DFT results

- ZrTi2VN4 [F222, no. 22], neutral point defect H_i, pure-element reservoirs, 32-atom supercell: DFT-r2SCAN (remark: doubtful: it includes the strain energy of another functional's geometry) formation energy 2.44 eV
- Hf2TiC3 [P-3m1, no. 164], neutral point defect Hf_Ti, pure-element reservoirs, 48-atom supercell: PET-OMAD-S (machine-learned potential) formation energy -0.20 eV
- In4Al3As4Sb3 [Imm2, no. 44], neutral point defect Vac_In (site 3 of 4), pure-element reservoirs, 28-atom supercell: DFT-PBEsol (remark: doubtful) formation energy 3.21 eV
- Sc3NiGa3Si2 [P31m], neutral Sc vacancy, 27-atom cell, from the pure elements: DFT-PBEsol formation energy 2.83 eV